First-principles data

Compound & Space group & System & Theory & Electron affinity [eV] \\
\hline
ZnTiO3 & P-1 & (001) surface, 10.0 Å film & TM & 4.16 \\
(100)-oriented Cs$_{2}$PdHgCl$_{6}$ surface & I4/mmm & 7.4 Å thin film & HSE & 3.68 \\
P$_{2}$WO$_{8}$ & P$\bar{3}$m1 & 2D sheet, 1L & GGA-PBEsol & 8.03 \\
(001)-oriented ordered Si$_{0.5}$Sn$_{0.5}$ surface & Fmmm & 5.5 Å film with H-terminated surfaces & GGA-PBEsol & 4.00 \\
(100)-oriented In$_{5}$GaAs$_{2}$Sb$_{4}$ surface & C2 & 13.4 Å thin film & HSE & 4.14 \\
(100)-oriented Cs$_{2}$AgAuCl$_{2}$Br$_{4}$ surface & I4/mmm & 15.1 Å thin film & r²SCAN & 5.28 \\
AlB$_{2}$N$_{3}$ & - & 2D sheet & WC & 1.55 \\
(100)-oriented Sr$_{3}$AsSb surface & Pmmn & 4.7 Å thin film & HSE & 2.45 \\